Task: estimate the one-shot HSE06 on r2SCAN+rVV10 orbitals and geometries result for a free-standing cubic (P-43m) HfO2(111) slab with 5 cation layers (in-plane lattice relaxed, with areas as cut, bare, held to its symmetry) (remark: this method missed its lab check; keeps its phase only while its symmetry is held; the k-mesh can miss a band edge).
Answer: ionization energy from the bulk VBM at the surface with the higher vacuum level 8.61 eV and bulk-based ionization potential (IP) of the surface with lower E_vac 8.02 eV

Q: What does one-shot HSE06 on r2SCAN+rVV10 orbitals and geometries give for a free-standing (110) slab of polar orthorhombic (Pca21) ZrO2 with 8 cation layers (bulk P along [001], 1 surface oxygen per face per 37 Å² cell replaced, each by 2 chlorine atoms) (remark: this method missed its lab check; the k-mesh can miss a band edge)?
A: The ionisation potential from the bulk valence band maximum averaged over the two faces is 9.52 eV.

Task: estimate the r2SCAN+rVV10 result for a free-standing (101) slab of tetragonal (P42/nmc) Hf0.5Zr0.5O2 with 8 cation layers (pristine surface, alternating planes of hafnium and zirconium, indexed using lattice parameters 3.6, 3.6 and 5.2 Å) (remark: the same calculation in HSE06 missed its lab check; the k-mesh can miss a band edge).
Answer: ionisation potential from the bulk valence band maximum averaged over the two faces 7.62 eV

Q: What does one-shot HSE06 on r2SCAN+rVV10 orbitals and geometries give for a free-standing (001) slab of polar orthorhombic (Pca21) Hf0.5Zr0.5O2 with 6 cation layers (polar axis c, Hf and Zr in alternate planes, 1×2 cell, with 2 × (OH⁻ added on the positive face and H⁺ added on the negative face), doped with 2 Y for Hf and 1 O vacancy per 53 Å² cell, dopants in the outermost cation layer at the polarization's negative face) (remark: not checked against measurements; sensitive to the arrangement of H; the k-mesh can miss a band edge)?
A: The ionization potential of the positively poled surface is 7.51 eV, the ionization energy of the negative polar surface is 7.32 eV, the χ (P⁺ surface) is 2.20 eV, the electron affinity (negative polarization face) is 2.01 eV and the calculated electronic band gap (counting any surface states) is 5.32 eV.